At the BEEF-vdW level, Zr8C4N (R-3m) shows a computed band gap of 0.0 eV.
According to PET-OMat-S+D3(BJ) (machine-learned potential), a 2D sheet of monoclinic TiSn3S3Se5 (#6) (1 monolayer) has an energy of cleavage of 0.4 J/m².
At the r²SCAN level, the (001) surface of PtCu2 (I41/amd) (11.1 Å film) shows a work function of 5.3 eV.
According to GGA-PBEsol, triclinic MnFeCo3Ni2Pd (#2) has a volumetric mass density of 9.402 g/cm^3, a mean NN distance of 2.509 Å, a cell length a of 5.017 Å, a b-axis lattice constant of 5.027 Å, a unit-cell parameter c of 5.033 Å and an avg. distance from Ni to its 12 NNs of 2.518 Å.
At the GGA-PBEsol level, the (100) surface plane of perovskite InCrO3 (film thickness 8.0 Å) (remark: not the ground state) shows a work function of 4.7 eV.
According to GGA-PBEsol, S substituting for O in Ba2UCoO6 (Fm-3m) (1 in 24) has an energy of substitution of 2.8 eV.
According to LDA (VWN), the (101) surface plane of tetragonal Y4AgZn (#123) (film thickness 10.2 Å) has an average DOS within approximately ±0.2 eV of the Fermi level of 1.441 states/eV per atom.
At the DFT-LDA level, Ta2NbGa2 (P4/mbm) (remark: doubtful: it includes the strain energy of another functional's geometry) shows a heat of formation of -0.3 eV/atom.